With HSE06 on r²SCAN geometries, we obtain for an O atom (bonded to 1 In and 2 Ga; 2.99 Å from the defect) at an O vacancy (charge 0; the missing O was bonded to 1 In and 2 Ga; nearest metals Ga at 1.6 Å, In at 1.7 Å, Ga at 2.5 Å, Zn at 3.0 Å and Ga at 3.5 Å) in amorphous InGaZnO4 of low density (5.53 g/cm³) (remark: such values missed their lab check; a learned potential made the glass) a quadrupole coupling C_Q of ¹⁷O of 3.85 MHz.